r2SCAN meta-GGA gives Ga2CoV in P4/mmm (remark: The state that began with all its spins parallel has moments of quite other sizes and reversed spins on V, and lies 8.3 meV per spin above this order in r2SCAN, which is far less than spins in those directions do in the model. So its spins don't follow the model, and none of these values can be relied on) a Weiss constant θ of -120 K.